DFT results

U$_2$La$_2$RaO$_{10}$ [#166] was studied in r2SCAN meta-GGA, where its theoretical density equals 8.48 g cm⁻³, its energy relative to competing phases equals 52 meV per atom and its cohesive energy per atom equals 6.76 eV per atom.

PdCuBa$_2$O$_4$ [#2] was studied in r2SCAN meta-GGA, where its theoretical density equals 6.24 g cm⁻³, its energy relative to competing phases equals 29 meV per atom and its cohesive energy per atom equals 4.74 eV per atom.

BaCuZnAs2 [I-4m2] was studied in r2SCAN meta-GGA, where its theoretical density equals 6.32 g cm⁻³, its cohesive energy per atom equals 3.32 eV per atom and its density of states at the Fermi level equals 0.40 per eV per atom.

Experiment gives K2MnF6 (Fm-3m) a density of 2.891 g/cm³ (cubic, K2PtCl6 type, X-ray diffraction). cubic potassium hexafluoromanganate(IV) was studied in r2SCAN+U, where its theoretical density equals 3.07 g cm⁻³ and its energy relative to competing phases equals 5 meV per atom.

rubidium nickel tribromide [#221] was studied in r2SCAN meta-GGA, where its theoretical density equals 4.69 g cm⁻³, its energy relative to competing phases equals 66 meV per atom and its cohesive energy per atom equals 3.05 eV per atom.

Within r2SCAN meta-GGA, HgMgRb$_2$F$_6$ [#166] is found to have a theoretical density of 5.05 g cm⁻³, an energy relative to competing phases of 41 meV per atom and a cohesive energy per atom of 3.72 eV per atom.

Within r2SCAN meta-GGA, FeTi$_2$Si$_2$ [#127] is found to have a theoretical density of 4.93 g cm⁻³, a cohesive energy per atom of 5.34 eV per atom and a density of states at the Fermi level of 0.42 per eV per atom.

Within r2SCAN+rVV10, SrGeP2 [I-42d] is found to have a theoretical density of 3.86 g cm⁻³ and a cohesive energy per atom of 3.96 eV per atom.